DFT results

fluorinated monoclinic HfO2(001), with 7.6 bridging F per nm², surface Hf atom (bonded to 5 O and 2 F, and to O of the adsorbate; 1.4 Å below the adsorbate-free surface's top heavy atom) beside reacted hexafluoroacetylacetone (enol) (split into C5HF6O2 (on Hf) and H (on O)), coverage 0.95 per nm² by r2SCAN on r2SCAN+rVV10 geometries (remark: one of several forms of this termination; the surface is metastable, as it has a lower form; other products may be lower) => initial-state Bader charge of Hf (no core hole) 2.74 e, atoms-in-molecules (AIM) charge on Hf with the core vacancy present and its charge counted 2.91 e
ligand exchange [VO(H2O)5]²⁺ + C4H4O6²⁻ ⇄ [VO(C4H4O6)(H2O)3]⁰ + 2 H2O in aqueous medium, ligand, in any protonation state: L-tartrate by ωB97M-V/C-PCM//B3LYP-D4 with no outer waters (remark: the same calculation in ωB97M-V/SMD missed its lab check) => log₁₀ K_bind (25 °C) 25.2
InGaZnO4 (amorphous, quench rate = 3 K/ps), Ga atom (bonded to 4 O; 3.13 Å from the defect) at an O vacancy with one H 3.6 Å away (charge -1; as H on metal; the missing O was bonded to 2 In and 1 Zn; the metals nearest to the vacant site are Zn at 1.4 Å, Ga at 1.5 Å, In at 2.4 Å, Zn at 2.9 Å and Zn at 3.5 Å) by r²SCAN (remark: such values missed their lab check; a learned potential made the glass; metals trap two of the electrons, and in HSE06 such forms are almost never as stable as charge +1) => ⁷¹Ga quadrupole coupling constant (C_Q) -12.6 MHz, asymmetry η_Q of the quadrupole coupling tensor 0.53
InGaZnO4 (R3m) with [Sb_In] = 4.9×10²⁰ cm⁻³ (4% of all In sites), crystalline, separate Ga and Zn layers, periodic dopants (q = 0), undoped r2SCAN cell, w/o SOC by LAK on r2SCAN geometries (remark: not checked against measurements) => E_V(doped) − E_V(undoped) with the host cores aligned -0.004 eV, valence-band-edge spectral weight after doping 100 %, Sb contribution to the valence band maximum 0.0 %
RhO(CH2CHCH2)* → Rh(CH2CHCH2)* + O* on Rh(100) by rev-vdW-DF2 (remark: this method missed its lab check) => activation energy from the adsorbed reactant 0.21 eV
amorphous multicomponent oxide with In, Ga and Zn cations in a mole ratio of 2:1:1, O atom (bonded to 1 In, 1 Ga and 1 Zn; 3.88 Å from the defect) at interstitial H (charge +1; as a hydroxyl; nearest metals Ga at 2.4 Å, Ga at 2.6 Å, Ga at 2.8 Å, In at 3.1 Å and Zn at 3.1 Å) by r²SCAN (remark: such values missed their lab check; a learned potential made the glass) => ¹⁷O C_Q 4.95 MHz, asymmetry η_Q of the quadrupole coupling tensor 0.10
gas-phase reaction MoCp2 + C6H5OH → MoH(OC6H5)Cp2, second reactant: a molecular model of a phenolic hydroxyl; surface modeled: an oxidised carbon mask, or a resist by ωB97M-V//ωB97X-D3(BJ) (remark: not checked against measurements) => enthalpy of reaction at 298 K -100.1 kJ/mol, Gibbs free energy of reaction at 100 °C and 1 bar -25.1 kJ/mol, Gibbs free energy of reaction at 200 °C and 1 bar -4.7 kJ/mol, Gibbs free energy of reaction at 300 °C and 1 bar 15.6 kJ/mol, Gibbs free energy of reaction at 400 °C and 1 bar 35.7 kJ/mol
beta-Ga2O3, O vacancy neighboring a substitutional C impurity at the O site (V(O)–C(O)), O sites: CN = 4 to Ga, d_avg = 2.01 Å, and CN = 3 to Ga, d_avg = 1.87 Å, M = 0 μB (q = +2), 1 μB (q = +1), metastable at q = +1 by r²SCAN (remark: one charge is never the lowest (negative U); one vibration describes it poorly; such values missed their lab check) => mean number of phonons emitted (Huang–Rhys factor) on relaxing in charge state +2 from the charge +1 geometry 57, effective phonon energy ħΩ in charge state +2, along the +2/+1 configuration coordinate 33 meV, effective phonon energy ħΩ in charge state +1, along the +2/+1 configuration coordinate 21 meV